First-principles data

compound, space group, functional, modulus of rigidity [GPa], E [GPa]
Hg3AsBr3, "P-3m1, no. 164", r2SCAN+rVV10, 9.2, 26
SrHg5, "P6/mmm, no. 191", r2SCAN, 4, 13
CaGeTe2, Pm, r2SCAN+rVV10, 19, 49
GdCuO2, "R-3m, no. 166", r2SCAN, 33, 90
KZrS2, "R-3m, no. 166", r2SCAN+rVV10, 40, 100
Ti2Ag, "I4/mmm, no. 139", r2SCAN, 49, 130
Au2SnSeS2, "Cmc2_1, no. 36", r2SCAN+rVV10, 10, 25
TaCo4Al3, "I4/mmm, no. 139", r2SCAN, 119, 297